DFT results

- orthorhombic MoTa3AsP3 (Amm2): r2SCAN+D3(BJ)-ATM DOS within ~0.2 eV of E_F 0.363 states/eV per atom
- rhombohedral MoCr3Nb2 (R-3m), biaxially strained by -0.5% in the (0001) plane: MN15-L DOS within ~0.2 eV of E_F 1.106 states/eV per atom
- tetragonal PtCu2Nb (P4/mmm), in the unit cell of NbRu2Pt: AM05 DOS within ~0.2 eV of E_F 1.476 states/eV per atom, average Fermi velocity 2.360 10⁵ m/s
- monoclinic GaInMo2O6 (Pm): rev-vdW-DF2+U DOS within ~0.2 eV of E_F 0.060 states/eV per atom, largest local spin magnetic moment μ_spin 1.864 μ_B
- SrCuIn (C2/m), on the lattice of SrAgIn: HSE06 DOS within ~0.2 eV of E_F 0.366 states/eV per atom
- Zr6AuAg (Pm-3): r2SCAN+SOC DOS within ~0.2 eV of E_F 1.099 states/eV per atom
- Ta5Pt (Cmmm): MVS DOS within ~0.2 eV of E_F 0.746 states/eV per atom
- orthorhombic InAgPdCo (Pmmm): optB88-vdW (remark: doubtful: it relaxed to a cell whose proportions differ from the given one's by over 8%) DOS within ~0.2 eV of E_F 0.941 states/eV per atom, average Fermi velocity 1.884 10⁵ m/s, spin polarization P close to the Fermi level -72.36 %, largest local spin magnetic moment μ_spin 1.205 μ_B